Compound & Space group & Functional & Effective mass of electrons [m0] \\
\hline
Be$_{4}$FeSn & No. 216 & AM05 & 0.18 \\